Simulation summary

Q: What does r²SCAN give for Al₃CuCa₃Si₂ (No. 189)?
A: The unscreened intraband plasma energy is 2.44 eV, the minimum unscreened plasma energy over polarizations is 2.26 eV, the energy of the lowest plasmon mode is 13.84 eV, the plasmonic figure of merit −ε′/ε″ at 633 nm is 0.01, the total solar absorptance of an opaque surface is 44 % and the daylight transmittance of a 10 nm film is 18 %.

Task: estimate the r²SCAN result for Cu2MnAl Heusler alloy (Fm-3m).
Answer: unscreened intraband plasma energy 7.26 eV, energy of the lowest plasmon mode 15.31 eV, plasmonic figure of merit −ε′/ε″ at 633 nm 1.3, total solar absorptance of an opaque surface 35 %, daylight transmittance of a 10 nm film 57 % and average interband ε₂ between 800 and 2500 nm 12

Q: What does r²SCAN give for Al₂NiSc₆ (No. 189)?
A: The unscreened intraband plasma energy is 2.84 eV, the minimum unscreened plasma energy over polarizations is 1.60 eV, the energy of the lowest plasmon mode is 13.69 eV, the plasmonic figure of merit −ε′/ε″ at 633 nm is 0.04, the total solar absorptance of an opaque surface is 47 % and the daylight transmittance of a 10 nm film is 33 %.

Task: estimate the r²SCAN result for Cu₂Pt₃Pd₃ (No. 47).
Answer: unscreened intraband plasma energy 6.36 eV, minimum unscreened plasma energy over polarizations 6.07 eV, plasmonic figure of merit −ε′/ε″ at 633 nm 0.92, total solar absorptance of an opaque surface 24 %, daylight transmittance of a 10 nm film 21 % and width of the hyperbolic region 0.00 eV